Simulation summary

[LDA] UPt2Sn in P63/mmc, (11-20) surface, 10.3 Å film (remark: doubtful: it includes the strain energy of another functional's geometry): surface energy = 1.59 J/m²
[PET-MAD-S 1.6 (machine-learned potential)] Sc6Ru5Sn in C2/m, monoclinic, Lu on the Sc site (Lu_Sc) (9-fold site), 1 in 12: substitution energy = 0.34 eV
[HSE06+D3(BJ)] Hf2Ti2S5Se3 in Pm, monoclinic, Bi on the Se site (Bi_Se) (site 1 of 3), 1 in 6: substitution energy = 2.63 eV
[HISS] Pt2NiAgCu8 in P2/m: density of states within about 0.4 eV of the Fermi level = 0.245 states/eV per atom
[PBEsol] Zr3MoW in Cmcm (remark: doubtful: it relaxed to a cell whose proportions differ from the given one's by over 8%): formation energy = 0.11 eV per atom
[r2SCAN] NbWS2Te2, sheet (remark: doubtful): work function = 5.07 eV
[r2SCAN] ScAg2GaS4 in I-4, tetragonal, Pb on the Ga site (Pb_Ga), 1 in 5: net spin moment of the cell = 1 μB, largest spin moment on one atom = 0.133 μB
[vdW-DF-cx] MoRh3Al2(110) surface in P4/mmm, tetragonal, 6.1 Å film: density of states within about 0.2 eV of the Fermi level = 0.753 states/eV per atom
[LDA] Rb2IrO2F4 in C2/m, (110) surface, 15.5 Å film: calculated band gap = 0.00 eV
[r2SCAN] Mg2PbSe2Te in Cmc21, orthorhombic: formation energy = -1.05 eV per atom
[PBEsol] AgZn2GaO4 in I-42m, tetragonal, neutral Zn vacancy (V_Zn), 32-atom cell, from the pure elements: formation energy = 4.40 eV
[r2SCAN] KNaPdS2 in Cmc21, orthorhombic: calculated widest gap near the Fermi level = 1.351 eV, calculated gap between filled and empty levels = 1.351 eV
[r2SCAN] AgCu2 in P3112, (0001) surface, 13.0 Å film: surface energy = 1.18 J/m²
[optB88-vdW] HfZr2STe5 in Cm, monoclinic: calculated band gap = 0.00 eV
[PBEsol] Ta3WCu4Al4 in Cm, monoclinic, neutral Cu on the Al site (Cu_Al) (next to 2 Al, 4 Cu and 6 Ta), 36-atom cell (remark: doubtful: the average over energy may be far from the value at the Fermi level itself, and can even change the other way): density of states within about 0.4 eV of the Fermi level = 0.547 states/eV per atom
[HSE06] Ba2SnPbOs2O12 in C2, monoclinic: largest spin moment on one atom = 0.721 μB